Formula, Space group, Case, experiment, Functional, Result
luzonite-type AlGa₃As₄, -, -, "Ga0.75Al0.25As (alloy, F-43m): band gap 1.81 eV (film, 300 K, direct, reflectivity)", DFT (PBE), theoretical band gap 0.8 eV
AgBiPCl, -, "sheet, -1% biaxial strain in its plane", -, MACE-MPA-0 (machine-learned potential), "energy relative to the unstrained cell 0.702 meV/atom; mean in-plane stress, positive in tension -0.341 N/m"
MgCdZn₂O₄, R3m, -1.5% biaxial strain in the (0001) plane, -, SevenNet-0 (machine-learned potential), volume 13 Å³/atom
GaAl3O6, R3, +3% uniaxial strain along [0001], -, PET-MAD-S 1.6 (machine-learned potential), volume 9 Å³/atom